Computed values

compound  system  functional  remark  Bader charge of Ir (ground state) [e]  Bader charge of Ir (with the core hole, counting its charge) [e]
(2×2) phase of fcc-site O on Ir(111) at 1/4 ML coverage  surface Ir atom (bonded to H and 9 Ir; 1.2 Å below the adsorbate-free surface's top heavy atom) beside the adsorbed product of the step Pt(MeCp)Me3 → C9H15Pt* + H* (Pt(MeCp)Me3 dissociates at a C-H bond of the ring's methyl), 0.98 nm⁻² coverage  r2SCAN on r2SCAN+rVV10 geometries  the product may have lower forms  -0.02  -0.21